Q: What does r²SCAN give for Dy12Re5C15 [P-62m]?
A: The density of states at the Fermi level is 0.29 per eV per atom.

Task: estimate the r²SCAN result for tetragonal Li3Pt2P [I4_1/amd, tetragonal].
Answer: density of states at the Fermi level 0.22 per eV per atom

Task: estimate the r²SCAN result for NbPd9Al2 [P4/mmm].
Answer: density of states at the Fermi level 0.35 per eV per atom

Q: What does r²SCAN give for hexagonal CaFe3Si2 [P6_3/mmc, hexagonal]?
A: The density of states at the Fermi level is 0.46 per eV per atom.